Computed values

Q: What does rVV10 give for Mo<sub>2</sub>S<sub>3</sub> (dimolybdenum trisulfide) (space group #11)?
A: The spin contribution to the Mo magnetic moment is 0.00 Bohr magnetons.